| crystal | space group | case | functional | remark | result |
|---|---|---|---|---|---|
| bare ruthenium (0001) substrate | - | band of the symmetric Ru-C stretch of CH2 bonded to C and two Ru (one mode per cell) at the reacting site after the step Et* → CH2=CH2* + H* (earlier: Et is adsorbed alone), A<sub>cell</sub> = 1.0 nm² | r2SCAN+rVV10 | not checked against measurements; the product may have lower forms | infrared intensity (per cell, field normal to the surface) 0.3 km/mol |
| near-interfacial V_N (Cl added) in Si<sub>3</sub>N<sub>4</sub>/Si(001) | - | at a depth of 0.1 Å in the Si from interface 1 | HISS | one site in one model; shallow levels aren't counted; the defect moves or rebonds away from this site; includes a wider rearrangement of the stack | stable charge with the Fermi level at the VBM of Si 2 e; stable charge with the Fermi level at the CBM of Si 0.00 e |
| the gas-phase ion-pair formation e⁻ + ZnMe(NMe2) → ZnMe⁻ + NMe2⁺ (rearranged) + e⁻ | - | - | B2GP-PLYP-D3(BJ)//ωB97X-D3(BJ) | not checked against measurements | thermochemical threshold energy at 0 K 7.94 eV |
| ordered Hf<sub>0.5</sub>Zr<sub>0.5</sub>O<sub>2</sub> | Pc | Sr<sub>Hf</sub>-Si<sub>Hf</sub> complex, polar orthorhombic phase, Hf and Zr in alternate (001) planes, charge -1, spin 1/2, about C1 symmetry, nucleus: Si with 4 O at 1.66 to 1.68 Å, part of the defect, 3.02 Å from the atom with the most spin | DD-PBE0 on HSE06 geometries | this charge is never the stable one | net spin on the atom (in its Voronoi cell) -0.002 electrons |
| zinc-blende gallium phosphide | F-43m | Si<sub>Ga</sub>-Mg<sub>Ga</sub> complex, charge 0, Cs symmetry, further mode above the host's phonon bands: the 3rd highest of 3, largest on a Mg with 4 P as neighbours | r²SCAN | - | harmonic wavenumber 408 cm-1 |
| reaction Al(CH3CH(CH2)CH3)3Cl* + Ni(tmeda)Cl* → Ni(CH3CH(CH2)CH3)(tmeda)Cl* + Al(CH3CH(CH2)CH3)2Cl* on Al-terminated Ni2Al3(10-11) | - | tmeda: tetramethylethylenediamine | rev-vdW-DF2 | this method missed its lab check; only an estimate, as no saddle converged; further bonds break past the saddle; the top lies below the separated reactants or products | activation barrier from the separately adsorbed reactants 2.38 eV |
| amorphous InZnO_x (In/Zn = 2/1) | - | hydroxyl's O at an O vacancy holding two H (charge +2) | r2SCAN ΔSCF | a learned potential made the glass; without the cell's charged background, about 0.2 eV higher per unit of positive charge; some sites include a lasting rearrangement of the glass | core-level O 1s binding-energy shift (relative to its element's mean in the defect-free film, mean over 8 sites) 1.51 eV; core-level O 1s binding-energy shift (relative to its element's mean in the defect-free film, lowest of 8 sites) 1.15 eV; core-level O 1s binding-energy shift (relative to its element's mean in the defect-free film, highest of 8 sites) 2.05 eV |
| Co(acac)3 adsorbed on Co/Si-terminated CoSi(100) precovered with 5.1 Cl per nm² | - | 1.56 nm² cell, acac: acetylacetonate | RPBE//rev-vdW-DF2 | the same calculation in rev-vdW-DF2 missed its lab check on clean surfaces | adsorption energy (negative if bound) 0.37 eV |
| zinc-blende gallium arsenide | - | v<sub>Ga</sub>-Si<sub>As</sub> complex, total magnetization (μB): 1 for q = -1, 0 for q = -2 | r2SCAN + one-dimensional multiphonon theory with HSE06 coupling | one charge is never the lowest (negative U); depends on the cell's size; from an extrapolated curve; other routes probably dominate; such values missed their lab check badly, and real capture can be far faster | direct multiphonon capture cross-section at 300 K (hole capture at charge -2) 1.3e-16 cm² |
| gas-phase ligand exchange NiCl2 + Si(CH3)3(N(CH3)2) → Ni(N(CH3)2)Cl + SiCl(CH3)3 | - | - | ωB97M-V//ωB97X-D3(BJ) | not checked against measurements | activation enthalpy at 298 K (from separated reactants, triplet path) 24.7 kJ/mol |
| amorphous InZnO_x (In/Zn = 5/1) | - | In atom (bonded to 4 O and 1 H; to 5 O without the defect; 2.05 Å from the defect) at an O vacancy holding two H (charge 0; as two H on metals; the missing O was bonded to 2 In and 1 Zn; nearest metals Zn at 1.9 Å, In at 2.2 Å, In at 2.4 Å, Zn at 3.2 Å and In at 3.4 Å) | HSE06 on r2SCAN geometries | such values missed their lab check, which had only other elements; a learned potential made the glass; the structure isn't a minimum in HSE06 | quadrupole coupling C_Q of ¹¹⁵In -238 MHz |
| HfSiO4 | I41/amd | Bi on Hf's site, charge 0, spin 1/2, about D2d symmetry, nucleus: Hf with 8 O at 2.10 to 2.29 Å, 3.65 Å from the atom with the most spin, mean of 4 alike | r2SCAN on HSE06 geometries | the isotropic part lacks core polarization | isotropic ¹⁷⁷Hf hyperfine coupling a -4.38 MHz; axial ¹⁷⁷Hf hyperfine coupling b (A∥ = a + 2b) -0.15 MHz |